{"formula": "substitutional indium (In_Hf) near the interface in an amorphous HfO₂-on-In₃GaZn₂O₈ stack, both layers amorphous", "case": "a-In₃GaZn₂O₈ side, 0.0 Å from interface 1, site with 6 O nearest neighbors", "xc": "TASK", "remark": "one site in one model; one charge is only metastable; the glass itself may hold the carrier; the same calculation in HSE06 missed its lab check", "ε(0/-1) − E_VBM, a-In₃GaZn₂O₈ [eV]": -0.20}